Calculated properties

* α-cristobalite SiO2(101) surface with 4.9 single silanol groups per nm², band of the bend of OH bonded to Hf and Si (one mode per cell) at the reacting site after the step O-SiMe3* + HfCl4 → O-HfCl3* + SiMe3Cl (earlier: SiMe3(NMe2) binds at O-H and loses NMe2 as HNMe2), 1.6 nm² cell: GGA-PBEsol (remark: not checked against measurements; the product may have lower forms) out-of-plane IR intensity per cell 110 km/mol